Simulation summary

Q: What does PBEsol give for trigonal AuCuPdSn2 (P3m1)?
A: The volume is 19 Å³/atom.

Task: estimate the PBEsol result for Sc2Au2ZnCu (I4/mmm).
Answer: formation energy -0.6 eV/atom

Q: What does PET-OMAD-S (machine-learned potential) give for orthorhombic AlAs2In4Sb3 (Imm2)?
A: The formation energy is -0.1 eV/atom.

Task: estimate the HSE06 result for orthorhombic Au5Cr (Cmmm) (-2.25% biaxial strain in the (001) plane, other dimensions held).
Answer: net magnetic moment 0.0 μB/atom